crystal, space group, case, method, remark, mean electronic relative permittivity, long-wavelength refractive index (mean over directions)
CdSiAsP, #24, on the lattice of ZnSiAsP, DFT-PBEsol, doubtful, 11.83, 3.440